Simulation summary

orthorhombic TiIrO4 [Pmn2_1, No. 31], neutral missing O atom (V_O) (next to 2 Ir and 1 Ti), 48-atom cell by r²SCAN+D3(BJ)-ATM (remark: doubtful: the average over energy may be far from the value at the Fermi level itself, and can even change the other way) → DOS within ~0.4 eV of EF 0.315 states/eV per atom
hexagonal WTi2C2Si [P6_3/mmc, No. 194] by r2SCAN → DOS within ~0.4 eV of EF 0.439 states/eV per atom